r2SCAN + spin-orbit coupling gives CrPdPt4 (space group Pmmm) an orbital moments (spins along a, Cr) of 0.122 μB and an orbital moments (spins along b, Cr) of 0.073 μB. r2SCAN + spin-orbit coupling predicts that orthorhombic V5CrRu6 (space group Cmmm, No. 65) has an orbital moments (spins along b, Cr) of 0.007 μB and an orbital moments (spins along c, Cr) of 0.002 μB. r2SCAN + spin-orbit coupling predicts that orthorhombic V2RuRh (space group Amm2, No. 38) has an orbital moments (spins along c, Ru) of 0.000 μB and an orbital moments (spins along a, Ru) of 0.003 μB. r2SCAN + spin-orbit coupling predicts that tetragonal MoPd5Au2 (space group I4/mmm, No. 139) has an orbital moments (spins along [110], Mo) of -0.001 μB and an orbital moments (spins along c, Mo) of -0.019 μB. r2SCAN + spin-orbit coupling predicts that tetragonal ScFePd6 (space group P4/mmm, No. 123) has an orbital moments (spins along c, Sc) of 0.003 μB, an orbital moments (spins along c, Fe) of 0.060 μB, an orbital moments (spins along a, Sc) of 0.000 μB and an orbital moments (spins along a, Fe) of 0.057 μB. r2SCAN + spin-orbit coupling gives triclinic Fe4Ni7Cu (space group P-1, No. 2) an orbital moments (spins along [0.08 1 −0.40], Cu) of 0.003 μB and an orbital moments (spins along [0.26 0.47 1], Cu) of 0.005 μB. r2SCAN + spin-orbit coupling gives tetragonal MgVNi2 (space group P4/mmm, No. 123) an orbital moments (spins along c, V) of 0.003 μB. r2SCAN + spin-orbit coupling gives hexagonal Sc2MnFe3 (space group P63/mmc, No. 194) an orbital moments (spins along c, Mn) of 0.002 μB, an orbital moments (spins along c, Fe) of 0.050 μB, an orbital moments (spins along a, Mn) of 0.008 μB and an orbital moments (spins along a, Fe) of 0.042 μB. r2SCAN + spin-orbit coupling predicts that orthorhombic CrRu2Ir5 (space group Fmm2, No. 42) has an orbital moments (spins along c, Ru) of 0.024 μB and an orbital moments (spins along a, Ru) of 0.023 μB. r2SCAN + spin-orbit coupling predicts that tetragonal WMn2Pd9 (space group P4/mmm, No. 123) has an orbital moments (spins along c, Mn) of 0.017 μB and an orbital moments (spins along a, Mn) of 0.018 μB. r2SCAN + spin-orbit coupling predicts that tetragonal Rh2CrGe (space group I4/mmm, No. 139) has an orbital moments (spins along c, Cr) of 0.005 μB and an orbital moments (spins along a, Cr) of 0.018 μB. r2SCAN + spin-orbit coupling predicts that tetragonal CoNi6Pd (space group P4/mmm, No. 123) has an orbital moments (spins along c, Pd) of 0.026 μB and an orbital moments (spins along a, Pd) of 0.023 μB. r2SCAN + spin-orbit coupling gives HgMnCl4 (space group R-3m) an orbital moments (spins along c, Mn) of 0.005 μB and an orbital moments (spins along a, Mn) of 0.004 μB. r2SCAN + spin-orbit coupling gives orthorhombic Fe4NiPt (space group Pmmm, No. 47) an orbital moments (spins along c, Pt) of 0.086 μB. r2SCAN + spin-orbit coupling gives rhombohedral Y2V2Fe15 (space group R-3m, No. 166) an orbital moments (spins along c, Y) of -0.008 μB and an orbital moments (spins along a, Y) of -0.006 μB. r2SCAN + spin-orbit coupling predicts that orthorhombic Ni3Pd3Pt2 (space group Immm, No. 71) has an orbital moments (spins along c, Pt) of 0.081 μB.